GaN (P63mc) with Zn on 2.08% of the Ga sites (9.2×10²⁰ cm⁻³) (periodic array of neutral dopants, at the undoped r2SCAN lattice, no spin-orbit coupling) was studied in r²SCAN (remark: the same calculation in HSE06 missed its lab check), where its calculated band gap change of the undoped host at the same hole concentration in a jellium background equals 0.022 eV, its blue shift of the absorption edge of the undoped host at the same hole concentration in jellium equals 0.250 eV, its optical mass of the pristine host at the same hole density with compensating jellium equals 1.46 mₑ and its unscreened plasma energy of the undoped host at the same hole concentration with a jellium background equals 0.929 eV.

Y2RhSi3 (P63/mmc) (r2SCAN structure) was studied in HSE06 + Boltzmann transport with a constant mean free path (remark: the same calculation in r2SCAN missed its lab check), where its Hall carrier density at 295 K from the absolute value of the average Hall coefficient equals 0.722 ×10²² cm⁻³ and its μ_H/λ at 295 K (mean free path λ in nm) equals 2.78 cm²/(V s).